DFT results

Compound  Symmetry  Theory  Formation energy from the elements [eV per atom]
tetragonal AgGeO<sub>4</sub>Sc  I-4  SevenNet-l3i5 (machine-learned potential)  -1.92